Calculated properties

Q: What does HSE06 hybrid DFT give for tantalum at a substitutional site (TaSi) in diamond cubic Si (q = -1, 2 unpaired spins) (remark: from a small supercell, whose images affect the defect strongly)?
A: The distance between Ta and its 4 nearest Si neighbours is 2.48 angstrom and the Ta–Si bond-stretching force constant (4 nearest Si neighbours) is 10.4 eV/Å².

Q: What does r2SCAN meta-GGA give for the tantalum interstitial (Taᵢ) in 3C-SiC (F-43m) (net charge +3 e)?
A: The Ta–Si distance (3rd to 4th nearest Si atoms) is 2.49 angstrom and the Ta–Si bond-stretching force constant k (3rd–4th closest Si atoms) is 9.9 eV/Å².